Simulation summary

According to DFT (r2SCAN), ScAlO3 perovskite [Pnma] (partner: Ni(111)) has an adhesion work on the Ni(111) surface (r2SCAN meta-GGA) of 0.89 J/m^2, a r2SCAN wetting ratio with Ni(111) of 0.21 and a r2SCAN interface energy with Ni(111) of 3.25 J/m^2. At the hybrid DFT (HSE06) level, V2SiO4 [Cmmm, #65] shows a theoretical direct gap Eg^dir of 3.62 eV. According to DFT (r2SCAN), Li3Zn2Be8B3O16 [Pc, #7] has an elastic shear modulus of 117 GPa and a Young's modulus E of 291 GPa. At the HSE06 + spin-orbit coupling level, the In0.625Ga0.375As0.8125P0.1875/In0.125Al0.875As heterojunction, strained to InP (001) shows a CBO (In0.125Al0.875As relative to In0.625Ga0.375As0.8125P0.1875) of 0.691 eV, a VBO (In0.625Ga0.375As0.8125P0.1875 relative to In0.125Al0.875As) of 0.263 eV, a theoretical band gap of In0.625Ga0.375As0.8125P0.1875 of 0.725 eV and a theoretical band gap of In0.125Al0.875As of 1.68 eV. At the r²SCAN+rVV10 with HSE06 band edges level, Ti3Al(20-21) (P6_3/mmc)/NaBr(110) (Fm-3m), lattice match 3 (remark: this method failed a lab check: a barrier's change between two metals on one substrate) shows a φBn of 0.638 eV and a φBp of 4.70 eV. At the r²SCAN+rVV10 level, ZrC(001) with a Mo(110) overlayer shows a reversible work per unit area to separate the interface into two free surfaces of 3.46 J/m^2, a W_adh (upper limit 2 × metal surface energy) of 3.46 J/m^2, a wetting angle of 88.4 degrees and an interfacial spacing d of 1.69 Å. At the r²SCAN+rVV10 with HSE06 band edges level, the CdCl2(0001) (R-3m)/RbPrSe2(0001) (R-3m) interface (remark: 4f levels left out) shows a VBO (CdCl2 relative to RbPrSe2) of -4.75 eV and a CBO (CdCl2 relative to RbPrSe2) of -2.40 eV. At the r²SCAN+rVV10 with HSE06 band edges level, the RbF(100) (Fm-3m)/Ba3P2O8(0001) (R-3m) interface shows a VBO (RbF relative to Ba3P2O8) of -2.11 eV and a CBO (RbF relative to Ba3P2O8) of -1.42 eV.